First-principles data

a-InGaZnO4 (cooling rate 3 K/ps), Ga atom (bonded to 5 O; 3.15 Å from the defect) at an O vacancy holding one H (charge +1; as H on metal; the missing O was bonded to 3 In and 1 Zn; nearest metals Zn at 2.0 Å, In at 2.0 Å, In at 2.7 Å, In at 3.1 Å and Ga at 3.3 Å) by LAK on r²SCAN geometries (remark: such values missed their lab check; a learned potential made the glass) => ⁷¹Ga quadrupole coupling C_Q (eQV_zz/h) 15.7 MHz